Relaxed structures from a DFT study of Nb on Se's site in free-standing monolayer 2H-MoSe2

They can include metastable forms and reference structures, such as a clean host or a free molecule. Learned potentials proposed many of the starting structures, and made any amorphous part.

A slab (Mo36NbSe71, net moment 1 μB), relaxed in HSE06:
108
Lattice="19.6876 0 0 -9.8438 17.05 0 0 0 19" pbc="T T F"
Se 0.01 1.888 7.682
Se 3.335 1.865 7.831
Se 16.371 1.867 7.834
Se -1.635 4.78 7.834
Se 1.647 4.767 7.839
Se -8.151 16.071 7.831
Se 8.179 16.082 7.839
Se 6.581 1.895 7.932
Se 13.125 1.895 7.934
Se 4.931 4.736 7.932
Se 14.765 4.736 7.919
Se -3.282 7.578 7.933
Se 0.012 7.61 7.907
Se -1.632 10.421 7.943
Se 1.658 10.419 7.95
Se -6.553 13.244 7.932
Se -3.263 13.246 7.939
Se 3.29 13.246 7.95
Se 0.013 13.253 7.948
Se 9.848 13.253 7.932
Se -4.878 16.077 7.903
Se -1.619 16.095 7.939
Se 1.643 16.095 7.943
Se 4.9 16.076 7.907
Se 9.852 1.894 7.952
Se 8.21 4.736 7.959
Se 11.486 4.735 7.955
Se 3.297 7.565 7.95
Se 6.571 7.575 7.965
Se 9.848 7.575 7.967
Se 13.127 7.576 7.955
Se -4.917 10.412 7.952
Se 4.936 10.411 7.967
Se 8.21 10.414 7.965
Se 11.488 10.414 7.959
Se 6.581 13.254 7.95
Mo 0.017 0.061 9.398
Mo -1.573 2.803 9.391
Mo 1.596 2.796 9.398
Mo 0.003 5.683 9.51
Mo -6.55 17.043 9.502
Mo 6.565 17.047 9.51
Mo 4.907 2.832 9.554
Mo 8.206 2.836 9.601
Mo 11.498 2.837 9.6
Mo 14.798 2.838 9.551
Mo 3.265 5.64 9.568
Mo -3.262 5.657 9.551
Mo 6.561 5.673 9.605
Mo 9.85 5.679 9.613
Mo 13.139 5.675 9.596
Mo -4.911 8.515 9.599
Mo -1.631 8.516 9.579
Mo 1.647 8.514 9.587
Mo 4.926 8.511 9.614
Mo 8.21 8.521 9.619
Mo 11.491 8.522 9.612
Mo -6.556 11.367 9.601
Mo -3.273 11.36 9.597
Mo 0.01 11.359 9.598
Mo 3.292 11.36 9.608
Mo 6.576 11.37 9.614
Mo 9.852 11.373 9.605
Mo -8.203 14.226 9.554
Mo -4.911 14.203 9.575
Mo -1.63 14.202 9.594
Mo 1.652 14.203 9.598
Mo 4.934 14.208 9.587
Mo 8.232 14.244 9.569
Mo -3.271 17.044 9.575
Mo 0.01 17.046 9.597
Mo 3.294 17.046 9.579
Se 3.176 1.871 11.15
Se 16.536 1.88 11.147
Se -1.563 4.631 11.147
Se -8.236 16.205 11.15
Se 6.535 1.887 11.225
Se 9.853 1.889 11.249
Se 13.172 1.893 11.225
Se 1.55 4.606 11.169
Se 4.898 4.704 11.227
Se 14.803 4.715 11.219
Se -3.257 7.538 11.225
Se 0.004 7.54 11.209
Se 3.267 7.53 11.236
Se -4.912 10.414 11.249
Se -1.632 10.403 11.242
Se 1.647 10.403 11.249
Se -6.57 13.288 11.225
Se -3.279 13.261 11.24
Se 0.009 13.256 11.246
Se 3.299 13.264 11.249
Se 6.597 13.298 11.236
Se 9.859 13.297 11.227
Se -4.937 16.112 11.198
Se -1.64 16.101 11.24
Se 1.659 16.104 11.242
Se 4.957 16.118 11.209
Se 8.271 16.246 11.169
Nb -0.004 1.897 11.318
Se 8.202 4.725 11.256
Se 11.503 4.727 11.253
Se 6.563 7.563 11.264
Se 9.853 7.572 11.266
Se 13.142 7.566 11.253
Se 4.931 10.414 11.261
Se 8.216 10.426 11.264
Se 11.494 10.426 11.256

A slab (Mo36NbSe71, net moment 1 μB), relaxed in HSE06:
108
Lattice="19.6876 0 0 -9.8438 17.05 0 0 0 19" pbc="T T F"
Se 0.002 1.893 7.682
Se 3.327 1.866 7.828
Se 16.367 1.872 7.837
Se -1.646 4.788 7.832
Se 1.637 4.777 7.835
Se -8.161 16.073 7.833
Se 8.175 16.089 7.845
Se 6.571 1.899 7.936
Se 13.119 1.9 7.938
Se 4.921 4.739 7.934
Se 14.755 4.74 7.919
Se -3.292 7.585 7.931
Se 0.004 7.617 7.906
Se -1.64 10.428 7.942
Se -6.56 13.247 7.931
Se -3.271 13.252 7.94
Se 0.006 13.259 7.95
Se 9.839 13.255 7.931
Se -4.886 16.082 7.904
Se -1.627 16.1 7.942
Se 1.636 16.101 7.947
Se 4.893 16.081 7.91
Se 9.844 1.898 7.956
Se 8.2 4.739 7.962
Se 11.477 4.738 7.958
Se 3.289 7.571 7.951
Se 6.561 7.578 7.967
Se 9.838 7.578 7.968
Se 13.117 7.58 7.955
Se -4.925 10.417 7.951
Se 1.65 10.426 7.95
Se 4.928 10.416 7.968
Se 8.2 10.417 7.966
Se 11.479 10.417 7.958
Se 3.283 13.252 7.953
Se 6.573 13.259 7.953
Mo 0.014 0.07 9.404
Mo -1.578 2.813 9.391
Mo 1.59 2.806 9.391
Mo 16.402 0.001 9.514
Mo -0.008 5.688 9.507
Mo 16.415 5.665 9.549
Mo -6.561 17.043 9.502
Mo 9.846 0 9.601
Mo 13.131 0 9.583
Mo 4.893 2.835 9.557
Mo 8.197 2.84 9.605
Mo 11.49 2.842 9.603
Mo 14.794 2.843 9.555
Mo 3.255 5.646 9.568
Mo 6.551 5.676 9.608
Mo 9.841 5.682 9.615
Mo 13.13 5.68 9.597
Mo -4.921 8.521 9.598
Mo -1.64 8.522 9.577
Mo 1.639 8.52 9.587
Mo 4.917 8.516 9.615
Mo 8.2 8.524 9.62
Mo 11.482 8.525 9.613
Mo -6.564 11.37 9.6
Mo -3.281 11.365 9.597
Mo 0.002 11.364 9.599
Mo 3.284 11.365 9.61
Mo 6.568 11.374 9.615
Mo 9.843 11.376 9.605
Mo -8.21 14.226 9.553
Mo -4.92 14.206 9.575
Mo -1.639 14.207 9.595
Mo 1.645 14.208 9.601
Mo 4.927 14.213 9.59
Mo 8.225 14.247 9.571
Mo -3.28 17.048 9.577
Se 16.536 1.885 11.15
Se -1.576 4.643 11.145
Se -8.243 16.201 11.149
Se 3.157 1.872 11.152
Se 6.524 1.891 11.228
Se 13.166 1.899 11.229
Se 1.538 4.612 11.169
Se 4.886 4.708 11.228
Se 14.795 4.721 11.22
Se -3.266 7.545 11.224
Se -0.005 7.546 11.207
Se 3.257 7.534 11.237
Se -4.921 10.418 11.248
Se -1.641 10.407 11.241
Se 1.638 10.408 11.249
Se -6.577 13.29 11.225
Se -3.288 13.265 11.24
Se 0.001 13.26 11.248
Se 6.59 13.302 11.239
Se 9.852 13.299 11.228
Se -4.947 16.114 11.199
Se -1.648 16.105 11.242
Se 1.652 16.108 11.245
Se 4.95 16.122 11.214
Se 8.265 16.249 11.171
Nb 0.006 1.932 11.318
Se 9.845 1.893 11.253
Se 8.192 4.729 11.26
Se 11.494 4.732 11.256
Se 6.553 7.567 11.266
Se 9.845 7.577 11.267
Se 13.133 7.571 11.253
Se 4.922 10.419 11.262
Se 8.207 10.43 11.265
Se 11.486 10.43 11.256
Se 3.291 13.268 11.251

A slab (Mo36NbSe71, charge -1, net moment 2 μB), relaxed in HSE06:
108
Lattice="19.6876 0 0 -9.8438 17.05 0 0 0 19" pbc="T T F"
Se -0.003 1.893 7.692
Se 3.318 1.867 7.836
Se 16.364 1.867 7.837
Se -1.643 4.781 7.837
Se 1.636 4.781 7.836
Se -8.166 16.078 7.836
Se 8.159 16.079 7.837
Se 6.567 1.896 7.933
Se 13.114 1.897 7.933
Se 4.923 4.737 7.921
Se 14.758 4.737 7.921
Se -3.293 7.58 7.933
Se -0.004 7.631 7.888
Se 3.285 7.58 7.934
Se -1.648 10.429 7.936
Se 1.641 10.429 7.936
Se -6.566 13.25 7.933
Se -3.277 13.25 7.936
Se 3.269 13.25 7.936
Se -0.004 13.259 7.939
Se 6.559 13.25 7.933
Se 9.84 13.254 7.921
Se -4.878 16.073 7.888
Se -1.632 16.098 7.936
Se 1.625 16.098 7.936
Se 4.871 16.073 7.887
Se 9.84 1.896 7.95
Se 8.201 4.735 7.956
Se 11.479 4.735 7.956
Se 6.561 7.576 7.957
Se 9.84 7.576 7.964
Se 13.119 7.576 7.957
Se -4.929 10.415 7.951
Se 4.922 10.415 7.951
Se 8.2 10.415 7.957
Se 11.48 10.415 7.957
Mo -0.003 0.061 9.402
Mo -1.59 2.809 9.402
Mo 1.584 2.809 9.401
Mo -0.004 5.725 9.507
Mo -6.528 17.025 9.506
Mo 6.52 17.025 9.506
Mo 4.895 2.837 9.551
Mo 8.195 2.837 9.599
Mo 11.485 2.837 9.599
Mo 14.786 2.838 9.551
Mo 3.264 5.662 9.551
Mo 6.55 5.676 9.597
Mo 9.84 5.68 9.611
Mo 13.13 5.676 9.597
Mo 16.416 5.662 9.551
Mo -1.64 8.528 9.573
Mo 1.633 8.528 9.573
Mo 4.914 8.52 9.599
Mo 8.199 8.523 9.611
Mo 11.482 8.523 9.611
Mo 14.766 8.52 9.599
Mo -3.285 11.365 9.594
Mo -0.004 11.367 9.589
Mo 3.277 11.365 9.594
Mo 6.559 11.37 9.599
Mo 9.84 11.375 9.597
Mo 13.121 11.369 9.599
Mo -4.919 14.207 9.573
Mo -1.642 14.205 9.589
Mo 1.635 14.205 9.589
Mo 4.911 14.207 9.573
Mo 8.21 14.228 9.551
Mo 11.471 14.227 9.551
Mo -3.282 17.041 9.573
Mo -0.004 17.047 9.593
Mo 3.275 17.041 9.572
Se 3.15 1.867 11.145
Se 16.53 1.867 11.146
Se -1.56 4.636 11.146
Se 1.552 4.636 11.145
Se -8.249 16.222 11.146
Se 8.242 16.224 11.146
Se 6.52 1.889 11.221
Se 9.84 1.889 11.247
Se 13.161 1.889 11.221
Se 4.882 4.713 11.218
Se 14.798 4.713 11.218
Se -3.263 7.543 11.221
Se 3.255 7.543 11.221
Se -0.004 7.566 11.21
Se -4.923 10.419 11.247
Se -1.643 10.411 11.236
Se 1.636 10.411 11.236
Se 4.915 10.419 11.247
Se -6.583 13.294 11.221
Se -3.289 13.263 11.236
Se -0.003 13.259 11.24
Se 3.282 13.263 11.236
Se 6.576 13.295 11.221
Se 9.84 13.301 11.219
Se -4.934 16.105 11.21
Se -1.65 16.102 11.236
Se 1.643 16.102 11.236
Se 4.926 16.105 11.21
Nb -0.001 1.894 11.308
Se 8.188 4.727 11.251
Se 11.492 4.727 11.251
Se 6.548 7.569 11.251
Se 9.84 7.575 11.261
Se 13.133 7.569 11.251
Se 8.2 10.43 11.251
Se 11.48 10.43 11.252

A slab (Mo36NbSe71, charge -2, net moment 1 μB), relaxed in HSE06:
108
Lattice="19.6876 0 0 -9.8438 17.05 0 0 0 19" pbc="T T F"
Se 1.664 4.968 7.713
Se 8.013 15.966 7.713
Se 3.343 1.871 7.898
Se 13.138 1.888 7.946
Se 16.433 1.862 7.906
Se -1.599 4.728 7.906
Se 4.941 4.747 7.919
Se 8.232 4.726 7.945
Se -3.27 7.569 7.946
Se -0.014 7.643 7.911
Se 6.581 7.581 7.914
Se 9.873 7.56 7.944
Se 3.297 7.675 7.874
Se -1.657 10.441 7.942
Se 4.902 10.431 7.899
Se 8.209 10.401 7.914
Se 11.507 10.399 7.945
Se 1.614 10.461 7.91
Se 6.486 13.198 7.874
Se 9.843 13.239 7.919
Se -0.029 13.277 7.945
Se 3.231 13.262 7.91
Se -8.153 16.061 7.898
Se -4.88 16.078 7.936
Se 1.613 16.105 7.942
Se 4.858 16.081 7.91
Se 6.581 1.897 7.957
Se 9.858 1.893 7.965
Se 11.519 4.722 7.96
Se 14.812 4.709 7.967
Se 13.154 7.554 7.96
Se -4.914 10.407 7.965
Se -6.556 13.244 7.957
Se -3.289 13.26 7.966
Se -1.644 16.109 7.966
Se 0.113 1.829 8.098
Mo 1.806 3.185 9.413
Mo 9.628 16.734 9.412
Mo 0.061 5.734 9.523
Mo 3.287 5.801 9.511
Mo 8.104 14.144 9.511
Mo 6.548 16.971 9.523
Mo 6.566 -0.001 9.616
Mo -1.618 2.828 9.553
Mo 8.217 2.843 9.608
Mo 11.509 2.832 9.61
Mo 14.804 2.792 9.586
Mo 4.932 2.855 9.576
Mo -3.219 5.675 9.586
Mo 6.58 5.696 9.567
Mo 9.867 5.673 9.599
Mo 13.16 5.663 9.609
Mo -4.901 8.507 9.61
Mo 8.215 8.518 9.571
Mo 11.504 8.509 9.599
Mo -1.645 8.551 9.586
Mo 1.649 8.577 9.551
Mo 4.929 8.556 9.552
Mo 6.539 11.344 9.552
Mo 9.841 11.345 9.567
Mo -3.28 11.368 9.612
Mo -0.012 11.383 9.589
Mo 3.261 11.378 9.563
Mo 13.13 11.354 9.608
Mo -4.92 14.205 9.616
Mo -1.65 14.213 9.613
Mo 1.619 14.21 9.589
Mo 4.88 14.174 9.551
Mo 11.478 14.192 9.576
Mo -6.476 17 9.587
Mo -0.001 17.048 9.612
Mo 3.256 17.04 9.586
Nb 0.545 1.579 10.797
Se 16.513 1.821 11.213
Se 3.201 1.932 11.197
Se 6.552 1.915 11.249
Se 13.163 1.873 11.248
Se -1.524 4.68 11.213
Se 8.204 4.748 11.239
Se 14.834 4.696 11.231
Se 4.901 4.786 11.182
Se 1.68 4.859 11.208
Se -3.244 7.554 11.248
Se 0.019 7.6 11.197
Se 3.291 7.636 11.202
Se 6.562 7.589 11.21
Se 9.849 7.574 11.236
Se 1.637 10.437 11.225
Se 4.909 10.426 11.211
Se 8.193 10.414 11.21
Se 11.475 10.412 11.239
Se 6.517 13.223 11.202
Se -6.586 13.26 11.249
Se -0.006 13.264 11.25
Se 3.264 13.254 11.225
Se 9.79 13.254 11.182
Se 8.116 16.007 11.208
Se 4.911 16.074 11.197
Se -8.276 16.153 11.197
Se 9.857 1.896 11.258
Se 11.511 4.727 11.255
Se 13.146 7.558 11.255
Se -4.917 10.406 11.258
Se -1.635 10.425 11.251
Se -3.287 13.257 11.265
Se -4.903 16.091 11.287
Se -1.64 16.109 11.265
Se 1.639 16.094 11.251

A slab (Mo36NbSe71, charge +1), relaxed in rev-vdW-DF2:
108
Lattice="19.8217 0 0 -9.9108 17.1661 0 0 0 19" pbc="T T F"
Se 0 1.907 7.661
Se 3.35 1.88 7.854
Se 16.473 1.88 7.858
Se -1.65 4.821 7.857
Se 1.651 4.822 7.855
Se 0 7.671 7.937
Se -8.212 16.187 7.855
Se -4.919 16.192 7.936
Se 4.92 16.192 7.938
Se 8.212 16.187 7.856
Se 6.616 1.914 7.965
Se 9.912 1.913 7.986
Se 13.208 1.915 7.967
Se 4.963 4.772 7.951
Se 8.263 4.771 7.985
Se 11.561 4.771 7.986
Se 14.861 4.772 7.953
Se -3.313 7.632 7.966
Se 3.314 7.633 7.965
Se 6.612 7.631 7.985
Se 9.912 7.629 7.991
Se 13.211 7.63 7.986
Se -4.96 10.487 7.986
Se -1.656 10.498 7.975
Se 1.657 10.499 7.975
Se 4.961 10.487 7.986
Se 8.261 10.486 7.985
Se 11.562 10.486 7.985
Se -6.609 13.341 7.965
Se -3.299 13.343 7.975
Se 3.3 13.343 7.975
Se 6.61 13.341 7.966
Se 9.911 13.344 7.952
Se 0.001 13.351 7.981
Se -1.642 16.213 7.975
Se 1.643 16.213 7.976
Mo 0.001 0.085 9.434
Mo -1.576 2.818 9.438
Mo 1.579 2.818 9.433
Mo 3.3 0.003 9.551
Mo 6.603 0.003 9.633
Mo 13.219 0.003 9.634
Mo 16.522 0.002 9.553
Mo 4.92 2.858 9.604
Mo 14.903 2.857 9.606
Mo -3.282 5.692 9.606
Mo 0.001 5.718 9.552
Mo 3.284 5.693 9.604
Mo 6.6 5.717 9.65
Mo -1.652 8.578 9.633
Mo 1.653 8.577 9.633
Mo -8.273 14.338 9.604
Mo -4.96 14.307 9.633
Mo 4.961 14.307 9.634
Mo 8.274 14.337 9.605
Mo 9.911 0.004 9.655
Mo 8.252 2.864 9.656
Mo 11.571 2.864 9.657
Mo 9.911 5.722 9.664
Mo 13.223 5.717 9.652
Mo 4.955 8.575 9.655
Mo 8.26 8.583 9.663
Mo 11.563 8.583 9.664
Mo 14.868 8.575 9.656
Mo -3.306 11.442 9.655
Mo 0 11.441 9.651
Mo 3.307 11.442 9.655
Mo 6.614 11.449 9.656
Mo 13.209 11.449 9.656
Mo 9.911 11.453 9.651
Mo -1.654 14.307 9.651
Mo 1.655 14.307 9.652
Se 3.176 1.893 11.231
Se 16.648 1.892 11.232
Se -1.573 4.664 11.233
Se 1.576 4.664 11.23
Se -8.309 16.332 11.232
Se 8.311 16.331 11.23
Nb 0.004 1.904 11.268
Se 6.564 1.912 11.302
Se 9.911 1.911 11.328
Se 13.258 1.912 11.304
Se 4.923 4.75 11.293
Se 14.899 4.75 11.295
Se 8.249 4.767 11.331
Se 11.573 4.767 11.332
Se -3.285 7.59 11.303
Se 0.001 7.593 11.278
Se 3.287 7.589 11.302
Se 6.601 7.621 11.331
Se 9.911 7.629 11.339
Se 13.222 7.622 11.332
Se -4.958 10.489 11.328
Se -1.652 10.478 11.32
Se 1.653 10.478 11.32
Se 4.959 10.488 11.328
Se 8.263 10.5 11.331
Se 11.56 10.5 11.331
Se -6.633 13.387 11.303
Se -3.315 13.358 11.32
Se 0 13.351 11.323
Se 3.315 13.357 11.321
Se 6.634 13.386 11.303
Se 9.911 13.389 11.294
Se -4.987 16.231 11.277
Se -1.662 16.219 11.32
Se 1.663 16.219 11.321
Se 4.987 16.23 11.279

A slab (Mo36NbSe71, net moment 1 μB), relaxed in rev-vdW-DF2:
108
Lattice="19.8217 0 0 -9.9108 17.1661 0 0 0 19" pbc="T T F"
Se 0.003 1.909 7.675
Se 3.344 1.88 7.839
Se 16.482 1.882 7.85
Se 1.649 4.818 7.84
Se -8.222 16.184 7.85
Se -1.658 4.815 7.85
Se 4.956 4.769 7.941
Se 14.858 4.769 7.938
Se -3.318 7.635 7.949
Se -0.003 7.665 7.922
Se -6.61 13.337 7.949
Se 9.907 13.344 7.938
Se -4.925 16.192 7.921
Se 4.909 16.186 7.907
Se 8.219 16.194 7.85
Se 6.611 1.911 7.953
Se 9.909 1.91 7.973
Se 13.209 1.911 7.955
Se 8.258 4.768 7.974
Se 11.557 4.768 7.975
Se 3.309 7.632 7.953
Se 6.607 7.629 7.975
Se 9.907 7.627 7.982
Se 13.207 7.628 7.973
Se -4.964 10.486 7.97
Se -1.66 10.496 7.959
Se 1.652 10.496 7.959
Se 4.957 10.488 7.973
Se 8.256 10.486 7.975
Se 11.557 10.485 7.973
Se -3.302 13.341 7.958
Se -0.004 13.349 7.963
Se 3.294 13.341 7.959
Se 6.608 13.345 7.955
Se -1.646 16.209 7.958
Se 1.638 16.209 7.959
Mo 0.001 0.088 9.435
Mo -1.576 2.818 9.435
Mo 1.598 2.83 9.421
Mo -0.006 5.719 9.543
Mo -6.612 17.162 9.542
Mo 6.58 17.151 9.543
Mo 9.906 -0.002 9.639
Mo 4.917 2.853 9.591
Mo 8.249 2.859 9.642
Mo 11.568 2.858 9.643
Mo 14.901 2.855 9.592
Mo -3.29 5.7 9.588
Mo 3.278 5.694 9.591
Mo 6.595 5.715 9.638
Mo 13.22 5.715 9.638
Mo -1.656 8.578 9.617
Mo 1.647 8.579 9.618
Mo 4.949 8.575 9.643
Mo 14.866 8.576 9.641
Mo -3.309 11.441 9.638
Mo -0.004 11.44 9.634
Mo 3.3 11.441 9.639
Mo 13.208 11.447 9.64
Mo 6.607 11.451 9.643
Mo 9.907 11.453 9.638
Mo -8.271 14.328 9.588
Mo -4.962 14.304 9.616
Mo -1.657 14.304 9.634
Mo 1.648 14.303 9.634
Mo 4.951 14.309 9.616
Mo 8.271 14.338 9.592
Mo -3.309 17.164 9.617
Mo 3.305 17.161 9.616
Mo 9.908 5.719 9.652
Mo 8.255 8.582 9.652
Mo 11.56 8.581 9.652
Se 3.167 1.89 11.22
Se 16.659 1.88 11.212
Se -1.581 4.66 11.21
Se 1.57 4.659 11.22
Se -8.316 16.329 11.209
Se 8.306 16.349 11.211
Nb 0.027 1.923 11.315
Se 6.56 1.906 11.287
Se 9.909 1.905 11.313
Se 13.259 1.905 11.287
Se 4.917 4.746 11.279
Se 14.9 4.746 11.281
Se 8.245 4.762 11.317
Se 11.572 4.762 11.317
Se -3.289 7.592 11.288
Se -0.005 7.593 11.263
Se 3.28 7.59 11.288
Se 6.595 7.62 11.318
Se 9.907 7.627 11.325
Se 13.22 7.62 11.316
Se -4.959 10.488 11.312
Se -1.656 10.477 11.303
Se 1.647 10.477 11.304
Se 4.952 10.49 11.313
Se 8.258 10.502 11.317
Se 11.557 10.5 11.316
Se -0.005 13.349 11.306
Se -6.632 13.384 11.287
Se -3.317 13.355 11.302
Se 3.309 13.356 11.303
Se 6.628 13.391 11.287
Se 9.908 13.393 11.281
Se -4.989 16.226 11.263
Se -1.666 16.215 11.304
Se 1.658 16.215 11.303
Se 4.972 16.222 11.273

A slab (Mo36NbSe71, charge -1), relaxed in rev-vdW-DF2:
108
Lattice="19.8217 0 0 -9.9108 17.1661 0 0 0 19" pbc="T T F"
Se 1.659 4.942 7.712
Se 8.117 16.122 7.715
Se 0.106 1.846 7.865
Se 3.36 1.88 7.86
Se 6.619 1.917 7.935
Se 9.925 1.912 7.945
Se 13.24 1.909 7.928
Se 16.566 1.888 7.886
Se -1.61 4.736 7.887
Se 14.909 4.744 7.939
Se 4.971 4.775 7.89
Se 8.284 4.761 7.926
Se 11.596 4.757 7.943
Se -3.291 7.606 7.928
Se 6.621 7.631 7.899
Se 9.937 7.614 7.927
Se 13.241 7.605 7.943
Se -0.014 7.686 7.878
Se 3.313 7.693 7.866
Se -4.951 10.474 7.944
Se -1.671 10.509 7.923
Se 1.628 10.525 7.892
Se 4.94 10.5 7.884
Se 8.264 10.477 7.899
Se 11.582 10.47 7.926
Se -6.608 13.333 7.935
Se 6.558 13.313 7.866
Se 9.914 13.332 7.89
Se -3.322 13.358 7.946
Se -0.031 13.37 7.925
Se 3.262 13.356 7.893
Se -8.204 16.168 7.855
Se -4.95 16.209 7.935
Se -1.667 16.226 7.947
Se 1.626 16.221 7.923
Se 4.902 16.197 7.878
Mo 1.762 3.088 9.407
Mo 9.782 16.955 9.404
Mo -1.528 2.787 9.528
Mo 0.047 5.761 9.517
Mo 3.292 5.784 9.516
Mo 8.2 14.284 9.515
Mo 6.598 17.11 9.517
Mo 6.591 0.011 9.617
Mo 9.905 0.004 9.613
Mo 14.926 2.826 9.588
Mo 4.945 2.873 9.575
Mo 8.268 2.866 9.61
Mo 11.591 2.853 9.614
Mo -3.243 5.688 9.588
Mo 6.617 5.728 9.573
Mo 9.932 5.712 9.605
Mo 13.252 5.7 9.615
Mo -4.933 8.561 9.614
Mo -1.65 8.596 9.585
Mo 1.652 8.618 9.552
Mo 4.957 8.604 9.559
Mo 8.268 8.577 9.578
Mo 11.581 8.569 9.605
Mo -3.31 11.447 9.613
Mo 6.591 11.433 9.559
Mo 9.911 11.431 9.572
Mo 13.215 11.431 9.61
Mo -0.014 11.459 9.589
Mo 3.289 11.454 9.566
Mo -4.972 14.312 9.617
Mo -1.669 14.315 9.614
Mo 1.632 14.31 9.589
Mo 4.927 14.288 9.552
Mo 11.548 14.304 9.575
Mo -6.604 17.158 9.591
Mo 3.294 17.158 9.586
Nb 0.55 1.592 11.052
Se 16.662 1.839 11.218
Se 3.212 1.939 11.234
Se -1.518 4.677 11.216
Se 1.656 4.831 11.211
Se 4.929 4.809 11.215
Se 0.017 7.638 11.224
Se 6.601 7.637 11.239
Se 3.302 7.656 11.221
Se 1.649 10.501 11.246
Se 4.945 10.497 11.237
Se 8.249 10.491 11.239
Se 6.585 13.341 11.221
Se 3.294 13.35 11.246
Se 9.862 13.352 11.215
Se 4.958 16.195 11.223
Se 8.212 16.18 11.207
Se -8.332 16.268 11.237
Se 6.585 1.934 11.273
Se 9.924 1.912 11.283
Se 13.267 1.891 11.268
Se 14.936 4.728 11.266
Se 8.256 4.78 11.268
Se 11.589 4.759 11.283
Se -3.262 7.592 11.268
Se 9.914 7.627 11.266
Se 13.236 7.61 11.283
Se -4.952 10.475 11.283
Se -1.648 10.491 11.271
Se 11.551 10.485 11.268
Se -6.639 13.354 11.273
Se -3.319 13.355 11.287
Se -0.008 13.357 11.271
Se -4.974 16.222 11.288
Se -1.663 16.225 11.287
Se 1.653 16.21 11.271

A slab (Mo36NbSe71, charge -2, net moment 1 μB), relaxed in rev-vdW-DF2:
108
Lattice="19.8217 0 0 -9.9108 17.1661 0 0 0 19" pbc="T T F"
Se 1.668 4.983 7.701
Se 8.081 16.092 7.701
Se 3.378 1.881 7.861
Se 6.63 1.911 7.934
Se 9.927 1.908 7.949
Se 13.232 1.903 7.929
Se 16.556 1.88 7.893
Se -1.609 4.75 7.893
Se 14.911 4.742 7.949
Se 4.966 4.779 7.904
Se 8.284 4.76 7.929
Se 11.595 4.756 7.944
Se -3.291 7.617 7.929
Se 6.619 7.634 7.901
Se 9.936 7.615 7.928
Se 13.242 7.607 7.944
Se -0.015 7.688 7.896
Se 3.314 7.723 7.857
Se -4.948 10.476 7.949
Se -1.669 10.512 7.927
Se 1.623 10.531 7.896
Se 4.933 10.503 7.887
Se 8.261 10.477 7.9
Se 11.582 10.472 7.928
Se -6.599 13.329 7.933
Se 6.531 13.295 7.857
Se 9.907 13.337 7.904
Se -3.316 13.355 7.95
Se -0.031 13.369 7.929
Se 3.254 13.356 7.896
Se -8.199 16.16 7.861
Se -4.932 16.199 7.927
Se 1.625 16.217 7.927
Se 4.897 16.196 7.896
Se -1.661 16.221 7.95
Se 0.127 1.834 8.051
Mo 1.844 3.177 9.409
Mo 9.734 16.842 9.409
Mo 0.054 5.759 9.53
Mo 3.291 5.837 9.516
Mo 8.153 14.259 9.516
Mo 6.603 17.101 9.53
Mo 6.6 0.006 9.619
Mo 9.908 -0.001 9.617
Mo -1.603 2.833 9.56
Mo 14.91 2.813 9.592
Mo 4.966 2.859 9.578
Mo 8.271 2.863 9.612
Mo 11.59 2.852 9.616
Mo -3.24 5.708 9.592
Mo 6.62 5.733 9.573
Mo 9.932 5.714 9.605
Mo 13.25 5.702 9.614
Mo -4.933 8.564 9.616
Mo -1.657 8.605 9.592
Mo 1.659 8.631 9.559
Mo 4.955 8.612 9.56
Mo 8.266 8.579 9.578
Mo 11.58 8.569 9.605
Mo -3.305 11.447 9.617
Mo 6.582 11.43 9.56
Mo 9.908 11.427 9.572
Mo 13.218 11.432 9.612
Mo -0.014 11.463 9.596
Mo 3.282 11.457 9.571
Mo -8.252 14.296 9.578
Mo -4.964 14.309 9.619
Mo -1.664 14.312 9.618
Mo 1.629 14.308 9.596
Mo 4.917 14.275 9.559
Mo -6.56 17.139 9.59
Mo 3.282 17.159 9.592
Nb 0.564 1.582 10.86
Se 16.638 1.839 11.241
Se 3.233 1.938 11.227
Se -1.533 4.699 11.241
Se 4.926 4.813 11.204
Se 1.679 4.863 11.234
Se 0.017 7.645 11.225
Se 6.602 7.64 11.239
Se 3.307 7.681 11.235
Se 4.941 10.499 11.241
Se 8.247 10.49 11.239
Se 6.564 13.323 11.235
Se 9.858 13.354 11.203
Se 8.192 16.142 11.234
Se 4.951 16.19 11.225
Se -8.32 16.257 11.227
Se 6.597 1.929 11.279
Se 9.925 1.911 11.284
Se 13.257 1.889 11.277
Se 14.936 4.728 11.261
Se 8.256 4.781 11.267
Se 11.589 4.76 11.283
Se -3.267 7.602 11.277
Se 9.913 7.628 11.265
Se 13.234 7.611 11.283
Se -4.951 10.477 11.284
Se -1.648 10.495 11.279
Se 1.646 10.507 11.254
Se 11.55 10.486 11.266
Se -6.631 13.349 11.279
Se 3.286 13.349 11.254
Se -3.316 13.353 11.29
Se -0.009 13.357 11.279
Se -4.957 16.213 11.299
Se -1.66 16.222 11.29
Se 1.65 16.207 11.279
